Simulation summary

We ran r2SCAN meta-GGA on neutral titanium on the magnesium site (Ti_{Mg}) in Mg₂TiSn in P4/mmm (supercell of 32 atoms) and found that its mean outward shift of the defect site's first shell of neighbours is -0.049 Å and its largest shift of a host atom is 0.074 Å. We ran PET-OMAD-S (machine-learned potential) on a neutral germanium-site vacancy (V_{Ge}) (5-fold site) in ordered LaPd₂Ge₁.₅Si₀.₅ in P4̄m2 (30-atom supercell, elemental reference states) and found that its defect formation energy is 2.20 eV. When bismuth incorporated on the tungsten sublattice (Bi_{W}) (site 1 of 4) in Nb₂W₂CN₃ in P3m1 (dopant: Bi, 8.33%) is calculated with HSE06 hybrid DFT, the density of states within about 0.4 eV of the Fermi level is 0.217 states/eV per atom. When palladium incorporated on the gold sublattice (Pd_{Au}) (12-fold site) in Au₄AgCu₂ in Pbam (1 out of 16) is calculated with HSE06 hybrid DFT, the substitution energy is -0.33 eV.